Calculated properties

[LDA] MgCd3STe3 (No. 156): mh* (harmonic average over directions) = 0.209 m_0
[r2SCAN] Sc4Au4Sn3Ge (No. 215) (remark: doubtful: the gap is so narrow that the bands may be inverted): mh* (harmonic average over directions) = 0.287 m_0
[optB88-vdW] Cs4InF5 (No. 79): mh* (harmonic average over directions) = 2.517 m_0
[PBEsol] Ag3AsS4 (No. 121) (remark: doubtful: the gap is so narrow that the bands may be inverted): mh* (harmonic average over directions) = 0.137 m_0
[TASK] LiYAuAl (No. 216): mh* (harmonic average over directions) = 0.306 m_0
[LDA] VMnAl2 (F-43m) (remark: doubtful: the gap is so narrow that the bands may be inverted): mh* (harmonic average over directions) = 0.520 m_0
[r²SCAN+rVV10] InB4PSb2As2 (No. 1): mh* (harmonic average over directions) = 0.235 m_0, formation energy referenced to the I-4 phases of InB4PSb4 and InB4PAs4 = 27.22 meV per atom
[HLE16] ordered Cs2Se0.5Te0.5 (No. 166) (remark: doubtful): mh* (harmonic average over directions) = 4.168 m_0
[MVS] NbRhPb (No. 216): mh* (harmonic average over directions) = 0.447 m_0
[PBEsol] RbSiH3 (No. 11): mh* (harmonic average over directions) = 1.357 m_0, G_VRH = 7.56 GPa, E_VRH = 18.91 GPa, VRH Poisson's ratio = 0.251, longitudinal acoustic velocity (polycrystalline average) = 3.173 km/s
[PBEsol] Cd2Si2P3Sb (No. 5): mh* (harmonic average over directions) = 0.184 m_0
[r2SCAN] KTlH2I4 (No. 97) (remark: doubtful): mh* (harmonic average over directions) = 0.977 m_0
[r2SCAN] NaLiCdSnTe4 (I-4): mh* (harmonic average over directions) = 0.447 m_0, max. Γ phonon freq. (computed cell) = 291.5 cm-1
[r²SCAN+D3(BJ)] NaLiSc2Te4 (I-4) (remark: doubtful): mh* (harmonic average over directions) = 2.696 m_0
[r2SCAN] Cd2SnO4 (No. 12): mh* (harmonic average over directions) = 1.536 m_0, energy relative to the Pbam phase = 86.65 meV per atom
[LDA] YGaN2 (No. 115): mh* (harmonic average over directions) = 1.295 m_0, G_VRH = 31.91 GPa, E_VRH = 89.30 GPa, C11 = 240.3 GPa, C12 = 73.49 GPa
[r2SCAN] ZnCdHg2Te4 (P-42m): mh* (harmonic average over directions) = 0.089 m_0
[TASK] KLi5F6 (C2/m) (remark: doubtful): mh* (harmonic average over directions) = 3.124 m_0
[r2SCAN] Cd5S3SeTe (No. 160) (remark: doubtful: the gap is so narrow that the bands may be inverted): mh* (harmonic average over directions) = 0.275 m_0
[PBEsol] Ga4Al3PAs6 (No. 160): mh* (harmonic average over directions) = 0.154 m_0
[PBEsol+D3] In3Al3P5As (Cm): mh* (harmonic average over directions) = 0.298 m_0
[PBEsol] ordered GaAs0.8P0.2 (No. 44): mh* (harmonic average over directions) = 0.109 m_0, G_VRH = 45.09 GPa, E_VRH = 111.9 GPa, VRH Poisson's ratio = 0.241, hardness (Vickers, empirical estimate) = 6.808 GPa
[r2SCAN] K2CaPbBr6 (No. 146): mh* (harmonic average over directions) = 2.924 m_0
[MS1] Ga4BP5 (No. 160): mh* (harmonic average over directions) = 0.252 m_0